DFT results

AlInGe2O7 (space group Imma) by RS-DDH => computed energy band gap 4.18 eV
Ta3Nb3W4Mo2 (space group I4/mmm) by N12 => computed energy band gap 0.00 eV
tetragonal ordered Ba0.8Sr0.2Zn (space group P4/mmm), (110) surface, 8.4 Å slab by HSE12s => computed energy band gap 0.00 eV
tetragonal Al2Zr3 (space group P4_2/mnm), (100) surface, 15.2 Å slab by HSE06 => computed energy band gap 0.00 eV; vs observed: bulk Al2Zr3 (P42/mnm): band gap = 0 eV (metallic, no gap)